| Compound | System | Functional | Remark | Result |
|---|---|---|---|---|
| clean Al(111) surface | surface Al atom (bonded to 6 Al, and to F of the adsorbate; 0.4 Å above the adsorbate-free surface's top heavy atom) beside reacted hexafluorobutadiene (split into 2 × F (on Al) and C4F4 (on Al)), surface concentration Γ = 0.91 nm⁻² | RPBE ΔSCF on r2SCAN+rVV10 geometries | its lab check passed, but had no case like this; other products may be lower | core-level Al 2p3/2 binding energy (from the Fermi level, calibrated to one measured line) 72.89 eV; core-level Al 2p3/2 binding-energy shift (relative to the substrate's own line) 0.24 eV |
| pristine (0001) facet of α-phase Al2O3 | surface Al atom (bonded to 3 O, and to O of the adsorbate; 0.5 Å above the adsorbate-free surface's top heavy atom) beside intact adsorbed HCHO, surface concentration Γ = 0.73 nm⁻² | r2SCAN ΔSCF on r2SCAN+rVV10 geometries | its calibration, in a metal, may not carry over | core-level Al 2p3/2 binding energy (from the vacuum level of the adsorbate-free surface, calibrated to one measured line) 78.51 eV |